First-principles data

trigonal Cl6 Cs1 Sn1 Y1(11-20) surface [P312], 7.2 Å film | SevenNet-0 (machine-learned potential) | surface energy γ: 0.09 J m⁻²
Nb6WIr [Amm2], neutral H interstitial, 32-atom cell, from the pure elements | r2SCAN+SOC (remark: doubtful: it includes the strain energy of another functional's geometry) | E_form: -0.14 eV
trigonal N4 Nb2 Ti1 Zr1 [P3m1], neutral V_N defect (next to 3 Nb and 3 Zr), 32-atom cell, from the pure elements | r2SCAN+SOC (remark: doubtful: it includes the strain energy of another functional's geometry) | E_form: 3.40 eV
orthorhombic Ge4 Pd3 Rh1 Y2 [C222], In_Pd defect (4-fold site), 1 in 9 | r2SCAN-L | electronic density of states near the Fermi level (within about 0.4 eV): 0.506 states/eV per atom
monoclinic In4 S2 Se3 [C2/m] | rMS-RPBEl | electronic density of states near the Fermi level (within about 0.4 eV): 0.238 states/eV per atom
beta-AgAlO2, Ge_Ag defect, 1 in 8 | r²SCAN | lattice parameter a: 5.531 Å | cell length b: 7.105 Å | cell parameter along the c axis: 5.191 Å | average of the 4 shortest interatomic distances from the doping site: 2.256 Å | lattice volume change on a per-atom basis: -0.048 %
monoclinic Ag3 Ga8 Y3 [C2/m], Zr_Y defect (17-fold site), 1 in 6 | GGA-PBEsol | substitution energy E_sub: 1.11 eV
Ti4AuC2Sb [P-6m2] | GGA-PBEsol | E_f: -0.74 eV/atom
rhombohedral Ag1 Cu1 F6(11-20) surface [R-3], 5.2 Å film | r²SCAN | EA: 8.72 eV
trigonal Nb10 Si7 [P-31m], As_Si defect (6-fold site), 1 in 14 | r2SCAN+SOC | substitution energy E_sub: -0.07 eV
monoclinic Hf5 N6 Ti1 [P2/m], neutral Ti_Hf defect (site 3 of 3), 24-atom cell | r²SCAN | mean radial displacement of the defect's first coordination shell (positive outward): -0.018 Å | maximum atomic displacement in the host lattice: 0.031 Å
hexagonal C1 S1 Sc2 [P63/mmc], Sb_S defect, 1 in 8 | SevenNet-0 (machine-learned potential) | substitution energy E_sub: 3.49 eV
orthorhombic As1 Ba4 Br5(100) surface [Immm], 4.9 Å film | vdW-DF3-opt1 | ionisation energy: 3.94 eV
rhombohedral Ba1 Cl1 N1 Sr1 [R3m], neutral V_Sr defect, 28-atom cell | DD-r2SCANH (remark: doubtful) | theoretical largest spacing between adjacent energy levels near the Fermi level: 1.354 eV
monoclinic Cd1 S5 Se1 Zn5 [Cm], As_S defect (site 1 of 5), 1 in 15 | B3LYP (remark: doubtful) | total spin magnetic moment of the cell: 0.000 μ_B | largest atomic spin magnetic moment: 0.000 μ_B
tetragonal Al1 Cu1 Rh14 [P4/mmm], neutral Cu_Rh defect (site 2 of 5), 32-atom cell | HSE | electronic density of states near the Fermi level (within about 0.4 eV): 0.836 states/eV per atom